Calculations on a neutral missing S atom (v_{S}) in tetragonal BaAu2S2 in I41/amd (S-rich) with r2SCAN+rVV10 yield a unrelaxed formation energy of 3.72 eV and a change of net moment of 0.0 μB. Calculations on B on Si's site in 15R-SiC in R3m (site 3a at 0 0 0.53) with r2SCAN with HSE06 band edges (remark: further charges may be stable) yield a transition level above valence band (0/-1) of 0.47 eV and a transition level below conduction band (0/-1) of 2.38 eV. In the lab, SiC (15R, R3m) shows a defect level above the valence band of 0.73 eV (for B, acceptor, optical ionisation) and a defect level above the valence band of 0.7 eV (for B, acceptor). Calculations on the (201) tetragonal U2Co2Al surface in P4/mbm (outermost layer Co, subsurface U) with r²SCAN yield a surface energy of 1.40 J/m². Calculations on a missing Lu atom (v_{Lu}) in triclinic Lu5GaS9 in P-1 (site 2i at 0.25 0.49 0.01) with HSE06 (remark: further charges may be stable) yield a transition level above valence band (+1/-3) of 1.12 eV and a transition level below conduction band (+1/-3) of 1.64 eV.